First-principles data

PBE0-D3(BJ)//ωB97X-D3(BJ) predicts that gaseous LaCl3(NH3) (name: amminetrichlorolanthanum) (remark: not checked against measurements) has a vertical IP of 10.20 eV, an adiabatic IP of 9.58 eV, a vertical EA of 0.48 eV, an adiabatic EA of 0.74 eV and a vertical detachment energy of the anion of 1.26 eV. LAK on r²SCAN geometries gives a Zn atom (neighbours O at 1.89, 1.99 and 2.08 Å; H at 1.56 Å; nearest metal Zn at 2.80 Å; 1.56 Å from the defect) at an O vacancy holding one H (charge -1; as H on metal; the missing O was bonded to 4 Zn; nearest metals Zn at 1.7 Å, Zn at 2.1 Å, Zn at 2.2 Å, Zn at 2.7 Å and Ga at 3.1 Å) in non-crystalline Ga-Zn oxide of metal composition Ga:Zn = 1:5 (remark: such values missed their lab check; a learned potential made the glass; it may ionize in a larger cell; metals trap two of the electrons, and in HSE06 such forms are almost never as stable as charge +1) a QCC C_Q for Zn-67 of -25.8 MHz and an electric-field-gradient (EFG) asymmetry η of 0.41. r²SCAN+rVV10 predicts that Si(OEt)4 adsorbed on a free monolayer of MoS2 (coverage 0.72 per nm², intact) has a net Bader charge of the adsorbate of -0.01 e and a vacuum-level change caused by the adsorbate of -0.52 eV. ωB97M-V//r²SCAN+rVV10 gives the reaction Al* + F* + SiI4(g) → AlI* + SiFI3(g) at a top Al atom (originally bonded to 3 O and 3 F) on fluorinated α-Al2O3(0001), with 15.3 F per nm² (1.37 nm² cell) (remark: not checked against measurements) a ligand-uptake reaction energy of 1.21 eV. DFT-r2SCAN predicts that an N vacancy in the near-interface region of Si3N4 on polar-face GaN (3.7 Å from the Ga-face GaN (0001) interface (interface 1) into the amorphous Si3N4, bonded to 3 Si) (remark: one site in one model; the defect moves or rebonds away from this site; includes a wider rearrangement of the stack; not converged with the cell's size; the same calculation in HSE06 missed its lab check) has a defect effective U parameter centered on charge state 0 of -0.22 eV. ωB97M-V//ωB97X-D3(BJ) predicts that gaseous Ru(acac)3 (name: tris(acetylacetonato)ruthenium) (remark: not checked against measurements) has a vertical IP of 6.92 eV, an adiabatic IP of 6.69 eV, a vertical EA of 1.33 eV, an adiabatic EA of 1.68 eV and a vertical detachment energy of the anion of 1.76 eV. DFT-r2SCAN gives the (10-11) twin boundary in WC-type WC (remark: not checked against measurements) a grain-boundary energy γGB of 2.141 J/m^2 and an excess volume per unit area of 0.24 Å. ωB97M-V/C-PCM//B3LYP-D4 gives the wet-etch step in which H3PO4 in water breaks the Al-Sb bond of the AlSb cluster model Al(OH)2(H2O)-SbH2 (3 added explicit waters, c(etchant) = 1 mol/L, via initial addition of the new group to the metal) (remark: this method missed its lab check; the metal has fewer neighbors than in many solids, so may react far more easily than its film; the metal may hold too few waters; ωB97M-V's barriers on metals are below measured ones) an activation free energy at 25 °C (largest rise from the reactants or any earlier minimum) of 41.4 kJ mol⁻¹ and a log10 of the per-bond transition state theory rate in s⁻¹ at 25 °C in 1 M etchant of 5.5. optB88-vdW//r²SCAN+rVV10 predicts that the reaction [C2H3O2]* + Hf(NMe2)4 → NMe2* + [C2H3O2]Hf(NMe2)3 (Hf(NMe2)4 = tetrakis(dimethylamido)hafnium) at a full inhibitor layer of acetic acid (bound by AcOH + OH* → C2H3O2* + H2O; 3.4 per nm²) on amorphous WO3 with an OH density of 4.1 nm⁻², as a model of native W oxide (in-plane cell area 1.46 nm²) (remark: not checked against measurements; from a constrained structure, not a true saddle; may be too low, as electrons probably enter the slab's coarsely sampled conduction band; one patch of a glass that a learned potential made) has a transition-state energy relative to the separated reactants of 0.03 eV and an activation energy from the adsorbed state of 1.91 eV. LAK on r²SCAN geometries predicts that an O atom (bonded to 2 In, 1 Ga and 1 Zn at 1.89 to 2.49 Å) in amorphous In-Ga-Zn oxide (In:Ga:Zn = 2:1:1) (defect-free, quenched sample 7) (remark: such values missed their lab check; a learned potential made the glass) has a ¹⁷O QCC (C_Q) of 4.70 MHz. harmonic transition-state theory on RPBE//rev-vdW-DF2 gives the conversion of adsorbed CH3OH and adsorbed fluorine into adsorbed CH3O and adsorbed HF on Ir(111) a log₁₀(k_−1/s⁻¹), reverse step, per site with θ = 1 for each reacting adsorbate, T = 300 °C of 12.7. RPBE//rev-vdW-DF2 gives the reaction Mo((CH3)3CN)2(N(CH3)2)2* + O* → Mo(CH3C(CH2)(CH3)N)((CH3)3CN)(N(CH3)2)2* + OH* on Mo(110) precovered with 4.6 O per nm² (1.75 nm² cell) an activation energy Ea (reference: reactants adsorbed separately) of 2.16 eV. binary-encounter-Bethe (BEB) theory on Hartree-Fock orbitals with an ωB97M-V threshold predicts that gaseous AlH2(OSiH3) (name: dihydrido(siloxo)aluminium) (remark: not checked against measurements) has a peak value of the total electron ionisation cross-section Q_ion of 8.92 Å² and an electron ionization (EI) cross-section peak energy of 68 eV. RPBE//rev-vdW-DF2 predicts that the reaction Ru(C6H6)(chd)* → Ru(chd)* + C6H6* on Ru(0001) precovered with 7.5 NH per nm² (1.59 nm² cell, chd: 1,3-cyclohexadiene) (remark: the path may rise further; only an estimate, as no saddle converged) has an apparent activation energy relative to the gas-phase reactant of 2.35 eV. transition-state theory on ωB97M-V//r²SCAN+rVV10 gives bis(cyclopentadienyl)dimethylhafnium adsorbed on a full inhibitor layer of acetic acid (bound by AcOH + OH* → C2H3O2* + H2O; 3.4 per nm²), less one molecule per cell, on a-SiO2 with a surface OH coverage of 4.1 per nm² (1.45 nm² surface unit cell, gas-phase pressure of 10 Pa) (remark: not checked against measurements; one patch of a glass that a learned potential made; the slab has a lower form; with estimated vibrations) a base-10 logarithm of the equilibrium fractional coverage of the intact adsorbate at 250 °C, without reactions of -6.3. B3LYP-D4/C-PCM predicts that the third intermediate in the aqueous cleavage of the Si-N bond of Si(NH2)3-NHSiH3 (a cluster model of silicon nitride) by acid hydrolysis with H3O⁺ (3 further explicit waters, etchant at 1 mol/L, associative path; at this point: adduct) has a Si(central)–N(leaving) bond length of 1.768 Å.